{"compound": "tetragonal Al2Te5", "space_group": "I4/m", "method": "r²SCAN+rVV10", "computed band gap E_g [eV]": 1.5}
{"compound": "trigonal ScWReO8", "space_group": "P3m1", "method": "HSE06", "computed band gap E_g [eV]": 4.7}
{"compound": "orthorhombic ZrPd3Au4", "space_group": "Immm", "method": "HSE06", "computed band gap E_g [eV]": 0.0}
{"compound": "kyawthuite (BiSbO4)", "method": "HSE06", "computed band gap E_g [eV]": 4.3}